We ran r²SCAN on Y3AsSe2 in P-3m1 and found that its width of the hyperbolic region is 0.00 eV and its average interband ε₂ between 800 and 2500 nm is 0.76.
We ran r²SCAN on ZrMo2B4 in Immm and found that its width of the hyperbolic region is 0.00 eV and its average interband ε₂ between 800 and 2500 nm is 41.
When CaAg4Ga2 in P4_2/mnm is calculated with r²SCAN, the width of the hyperbolic region is 0.00 eV and the average interband ε₂ between 800 and 2500 nm is 45.
When SrY2Ni4Ga2 in C2/m is calculated with r²SCAN, the width of the hyperbolic region is 0.00 eV and the average interband ε₂ between 800 and 2500 nm is 38.
We ran r²SCAN on Sc3Mg3Zn2 in R3m and found that its width of the hyperbolic region is 0.00 eV and its average interband ε₂ between 800 and 2500 nm is 34.
We ran r²SCAN on La5RhGa2 in Pbam and found that its width of the hyperbolic region is 0.00 eV and its average interband ε₂ between 800 and 2500 nm is 43.
When BaSrCa2Pd in P4/mmm is calculated with r²SCAN, the width of the hyperbolic region is 0.00 eV and the average interband ε₂ between 800 and 2500 nm is 29.
We ran r²SCAN on Lu2Au2In in P4/mbm and found that its width of the hyperbolic region is 0.00 eV and its average interband ε₂ between 800 and 2500 nm is 41.
We ran r²SCAN on Cu3In in I4/mmm and found that its width of the hyperbolic region is 0.00 eV and its average interband ε₂ between 800 and 2500 nm is 2.5.
When Ti4N5 in I4/m is calculated with r²SCAN, the width of the hyperbolic region is 0.00 eV and the average interband ε₂ between 800 and 2500 nm is 7.8.
When Pd2RhTe6 in P-31m is calculated with r²SCAN+rVV10, the width of the hyperbolic region is 0.00 eV and the average interband ε₂ between 800 and 2500 nm is 44.
We ran r²SCAN on LaPdAl11 in C2/m and found that its width of the hyperbolic region is 0.00 eV and its average interband ε₂ between 800 and 2500 nm is 86.